Calculated properties

Compound; Space group; System; Functional; Remark; Result
hessite (silver telluride); -; +0.8% isotropic strain within the (010) plane; SCAN; doubtful; average DOS within approximately ±0.4 eV of the Fermi level 0.060 states/eV per atom
MnCoNi2; Pmm2; -4.5% biaxial strain in the (001) plane, other dimensions held; DFT-PBEsol; -; "average DOS within approximately ±0.4 eV of the Fermi level 1.228 states/eV per atom; spin polarisation in the vicinity of the Fermi level 31.66 %; maximum local spin moment 2.558 μ_B; ΔE vs. the undeformed cell 71.68 meV atom⁻¹; mean in-plane stress σ∥ (positive = tensile) -27.76 GPa"
MgCo6Ge6; No. 191; ε = +3.6% along [11-20], all other strain components zero; DFT-PBEsol; -; "average DOS within approximately ±0.4 eV of the Fermi level 0.646 states/eV per atom; ΔE vs. the undeformed cell 14.10 meV atom⁻¹; uniaxial normal stress (compression negative) 9.708 GPa"
vanadium dioxide; No. 26; +1.5% isotropic strain within the (001) plane; DFT-PBE; not the ground state; "average DOS within approximately ±0.4 eV of the Fermi level 0.635 states/eV per atom; maximum local spin moment 0.684 μ_B; ΔE vs. the undeformed cell 4.219 meV atom⁻¹; mean in-plane stress σ∥ (positive = tensile) 4.601 GPa"
ZrTiTa4Si12; No. 3; in the ZrTiV4Si12 lattice; LAK; -; average DOS within approximately ±0.4 eV of the Fermi level 0.212 states/eV per atom
Co3NiSi4; No. 4; -; PBE+rVV10L; doubtful: the average over energy may be far from the value at the Fermi level itself, and can even change the other way; average DOS within approximately ±0.4 eV of the Fermi level 0.371 states/eV per atom
VSn4S9Se; No. 156; +2.4% isotropic strain within the (0001) plane; PBE+D3(BJ); -; "average DOS within approximately ±0.4 eV of the Fermi level 0.216 states/eV per atom; spin polarisation in the vicinity of the Fermi level 76.52 %; maximum local spin moment 1.374 μ_B; ΔE vs. the undeformed cell 10.03 meV atom⁻¹; mean in-plane stress σ∥ (positive = tensile) 2.931 GPa"
Ta3MoS7Se; No. 156; -; rev-vdW-DF2; doubtful; average DOS within approximately ±0.4 eV of the Fermi level 0.481 states/eV per atom
NiAg11Sn3Sb; No. 6; -3% isotropic strain within the (100) plane; DFT (LDA); -; average DOS within approximately ±0.4 eV of the Fermi level 0.327 states/eV per atom
Cu3Au-type ZnPt3; -; -; DFT-PBEsol; -; average DOS within approximately ±0.4 eV of the Fermi level 0.766 states/eV per atom
Mo7CrN8; Pmm2; +2.4% biaxial strain in the (001) plane; DFT-PBEsol; -; "average DOS within approximately ±0.4 eV of the Fermi level 0.498 states/eV per atom; mean in-plane stress σ∥ (positive = tensile) 17.39 GPa"
Pt5Ni3Ge2Si6; No. 6; ε = +2.25% along [100], all other strain components zero; vdW-DF; -; average DOS within approximately ±0.4 eV of the Fermi level 0.311 states/eV per atom
PdNi9Al2; No. 123; (001)-plane biaxial strain: -3%, cell clamped out of plane; DFT (LDA); -; "average DOS within approximately ±0.4 eV of the Fermi level 1.130 states/eV per atom; spin polarisation in the vicinity of the Fermi level -22.19 %; maximum local spin moment 0.347 μ_B"
Co3NiSi8; Pmmm; -; DFT (r2SCAN); doubtful: the average over energy may be far from the value at the Fermi level itself, and can even change the other way; average DOS within approximately ±0.4 eV of the Fermi level 0.247 states/eV per atom
LiCo3Fe3Ge4; No. 160; +0.5% isotropic strain within the (11-20) plane; DFT-PBE; -; "average DOS within approximately ±0.4 eV of the Fermi level 0.851 states/eV per atom; spin polarisation in the vicinity of the Fermi level -36.25 %; maximum local spin moment 1.917 μ_B; ΔE vs. the undeformed cell 0.567 meV atom⁻¹; mean in-plane stress σ∥ (positive = tensile) 1.429 GPa"
Ti2MoAlC2; No. 186; -; DFT-PBE; -; average DOS within approximately ±0.4 eV of the Fermi level 0.358 states/eV per atom
GeBi2Ga2Te7; No. 156; at 1.5 GPa; DFT (LDA); doubtful: the average over energy may be far from the value at the Fermi level itself, and can even change the other way; average DOS within approximately ±0.4 eV of the Fermi level 0.351 states/eV per atom
Zr10AlIn6Sn; P-31m; on the lattice of Zr10AlPb6Sn; vdW-DF-cx; -; average DOS within approximately ±0.4 eV of the Fermi level 1.004 states/eV per atom
TiMn2; P63/mmc; +3% uniaxial strain along [1-100]; revPBE; -; average DOS within approximately ±0.4 eV of the Fermi level 1.276 states/eV per atom
Sb4NI; No. 156; in the As4NI lattice; DFT (LDA); doubtful; average DOS within approximately ±0.4 eV of the Fermi level 0.415 states/eV per atom
Al2Au; No. 140; -; DFT-PBEsol; -; average DOS within approximately ±0.4 eV of the Fermi level 0.341 states/eV per atom
Ti2TaVSi8; No. 21; -; DFT (r2SCAN); -; average DOS within approximately ±0.4 eV of the Fermi level 0.294 states/eV per atom
RuIrCu4Al6; No. 10; -; DFT-PBE; -; average DOS within approximately ±0.4 eV of the Fermi level 0.364 states/eV per atom
Ti8Si5Ge3; No. 10; -; DFT (r2SCAN); -; average DOS within approximately ±0.4 eV of the Fermi level 0.513 states/eV per atom